At the r²SCAN molecular dynamics level, the recoil ejection of Cl from the surface of initially bare cubic TaN(100), then modified (added Cl: 10.4 per nm²) (kick along the outward normal to the Cl atom, which has 1 Cl-Ta bond to the surface and is outermost, 0.77 nm² cell at 0 K, one trajectory after a recoil of 5.141 eV) shows a change in potential energy ΔU at t = 9.92 fs of 0.49 eV, a change in potential energy ΔU at t = 21.26 fs of 1.52 eV, a change in potential energy ΔU at t = 34.33 fs of 2.42 eV, a change in potential energy ΔU at t = 49.64 fs of 3.07 eV, a change in potential energy ΔU at t = 66.46 fs of 3.40 eV and a change in potential energy ΔU at t = 88.92 fs of 3.54 eV.
According to r²SCAN molecular dynamics, the recoil ejection of HfCl2 from the surface of monoclinic HfO₂(-111), OH-terminated with 2.3 terminal and 2.3 bridging groups per nm², where Cl substitutes for OH at 3.1 per nm² (kick along the outward normal to the group HfCl2 as a whole with ligands that it shared with its neighbours, which has 5 Hf-O and 3 Cl-Hf bonds to the surface and whose Hf lies 1.83 Å below the highest atom, 1.31 nm² cell at 0 K, one trajectory after a recoil of 18.42 eV) has a change in potential energy ΔU at t = 152.8 fs of 12.25 eV, a change in potential energy ΔU at t = 203.8 fs of 13.02 eV and a change in potential energy ΔU at t = 268.3 fs of 12.87 eV.
At the r²SCAN molecular dynamics level, the recoil ejection of Mo from the surface of initially bare Mo(100), then modified (added S: 7.6 per nm²) (kick along the outward normal to the Mo atom, which has 9 Mo-Mo and 4 Mo-S bonds to the surface and lies 1.25 Å below the highest atom, 0.79 nm² cell at 0 K, one trajectory after a recoil of 8.432 eV) shows a change in potential energy ΔU at t = 135.08 fs of 6.41 eV, a change in potential energy ΔU at t = 177.55 fs of 6.92 eV and a change in potential energy ΔU at t = 237 fs of 7.41 eV.
At the r²SCAN molecular dynamics level, the recoil ejection of Ga from the surface of bare In₀.₅Ga₀.₅As(110) surface (kick 25° from the outward normal at a random open azimuth to the Ga atom, which has 3 Ga-As bonds to the surface and lies 0.84 Å below the highest atom, 1.46 nm² cell at 0 K, one trajectory after a recoil of 7.027 eV) shows a change in potential energy ΔU at t = 119.77 fs of 4.43 eV, a change in potential energy ΔU at t = 145.83 fs of 4.85 eV, a change in potential energy ΔU at t = 173.98 fs of 5.14 eV and a change in potential energy ΔU at t = 207.86 fs of 5.28 eV.
According to r²SCAN molecular dynamics, one impact of a neutral 15 eV Ar atom on initially bare Si(100), with buckled dimers (p(2×2)), after adding 10.2 Cl per nm² (incident along the normal, aimed at a point 0.1 Å from the middle of the widest gap between the top atoms, on a line that passes 0.29 Å from Cl 1.1 Å below the top and 0.60 Å from Si 3.0 Å below the top, slab at 0 K, depths below the host's highest atom, negative above it) (remark: one trajectory, not a mean) has a change in potential energy ΔU at t = 89.6 fs of 8.71 eV, a change in potential energy ΔU at t = 128.6 fs of 10.18 eV, a change in potential energy ΔU at t = 206.6 fs of 8.35 eV, a change in potential energy ΔU at t = 284.6 fs of 8.07 eV, a change in potential energy ΔU at t = 323.6 fs of 7.78 eV and a change in potential energy ΔU at t = 407.6 fs of 6.47 eV.
At the r²SCAN molecular dynamics level, one impact of a neutral 35 eV Ar atom on slab of Si₀.₅Ge₀.₅(100)-(2×1) with one Cl at each end of every surface dimer (incident along the normal, aimed at a point 0.1 Å from the highest atom, which is Cl, on a line that passes 0.10 Å from Cl 2.0 Å above the top and 0.75 Å from Ge at the top, slab at 0 K, depths below the host's highest atom, negative above it) (remark: one trajectory, not a mean) shows a change in potential energy ΔU at t = 53.5 fs of 5.10 eV, a change in potential energy ΔU at t = 75.4 fs of 14.78 eV, a change in potential energy ΔU at t = 99.5 fs of 15.44 eV, a change in potential energy ΔU at t = 123.8 fs of 19.95 eV, a change in potential energy ΔU at t = 165.8 fs of 23.27 eV and a change in potential energy ΔU at t = 500.9 fs of 16.22 eV.
At the r²SCAN molecular dynamics level, the recoil ejection of Zn from the surface of clean amorphous InGaZnO₄ surface (kick along the outward normal to the Zn atom, which has 3 Zn-O bonds to the surface and lies 1.55 Å below the highest atom, 1.16 nm² cell at 0 K, one trajectory after a recoil of 11.84 eV) (remark: a learned potential made the glass) shows a change in potential energy ΔU at t = 8.98 fs of 0.61 eV, a change in potential energy ΔU at t = 18.62 fs of 1.83 eV, a change in potential energy ΔU at t = 27.28 fs of 3.09 eV, a change in potential energy ΔU at t = 38.97 fs of 4.80 eV, a change in potential energy ΔU at t = 52.67 fs of 6.52 eV and a change in potential energy ΔU at t = 68.83 fs of 7.38 eV.
According to r²SCAN molecular dynamics, the recoil ejection of O from the surface of initially clean Al(110) with 6.7 O atoms added per nm² (kick along the outward normal to the O atom, which has 2 O-Al bonds to the surface and is outermost, 0.90 nm² cell at 0 K, one trajectory after a recoil of 10.56 eV) has a change in potential energy ΔU at t = 4.95 fs of 2.25 eV, a change in potential energy ΔU at t = 10.99 fs of 5.53 eV, a change in potential energy ΔU at t = 19.34 fs of 7.62 eV, a change in potential energy ΔU at t = 28.22 fs of 8.22 eV, a change in potential energy ΔU at t = 40.5 fs of 8.74 eV and a change in potential energy ΔU at t = 54.28 fs of 8.80 eV.